Simulation summary

Calculations on the (11$\bar{2}$0) Zn$_{2}$Cd$_{2}$SeTe$_{3}$ surface in R3m (4.4 Å film) with GGA-PBE yield a surface energy per unit area of 0.17 J m-2.
With GGA-PBEsol, we obtain for 3R-CaGe$_{2}$ a V/N of 23.5 Å³/atom.
With PBE+D3(BJ), we obtain for WMoS4 in P-6m2 a lattice parameter along the a axis of 3.152 angstrom and a unit-cell edge length c of 12.12 angstrom.
With GGA-PBE, we obtain for a Cd dopant on an In site (site 1 of 2) in In$_{3}$Mg in I4/mmm (1 in 27) a D(E) averaged from about 0.4 eV below to about 0.4 eV above E$_{F}$ of 0.454 states/eV per atom.
Calculations on the (11$\bar{2}$0) L11 CuNi surface (8.6 Å film) with RPBE (remark: doubtful: it includes the strain energy of another functional's geometry) yield a surface energy per unit area of 2.16 J m-2.
Calculations on the (11$\bar{2}$0) wurtzite InSb surface (9.4 Å film) with PW91 yield an E$_{vac}$ − E$_{CBM}$ of 3.58 eV. In the lab, InSb (zincblende, F-43m) shows an electron affinity of 4.6 eV (300 K).
With r2SCAN meta-GGA, we obtain for Zn$_{3}$Hg$_{3}$STe$_{5}$ in P3m1 a formation energy of -0.35 eV/atom.
With PET-OMat-S+D3(BJ) (machine-learned potential), we obtain for a Hg dopant on an In site in Al$_{2}$GaInP$_{4}$ in Pm (1 in 4) a substitution energy of 1.28 eV.